First-principles data

formula	case	theory	remark	transition-state energy relative to the gas-phase reactant [eV]
the reaction CH3CH(CH3)OH* → CH3CH(CH3)O* + H* on Ru(0001) precovered with 1.3 PhEt per nm²	1.59 nm² cell, PhEt: ethylbenzene	rev-vdW-DF2	this method missed its lab check on clean surfaces' barriers; any barrier to entering the layer is left out	-0.21
reaction MoCp2Cl2* → MoCp2Cl* + Cl* on Mo(110) precovered with 3.4 C2H5 per nm²	slab cell with a surface area of 1.75 nm²	r²SCAN+rVV10//rev-vdW-DF2	the same calculation in rev-vdW-DF2 missed its lab check on clean surfaces' barriers; any barrier to entering the layer is left out	-2.44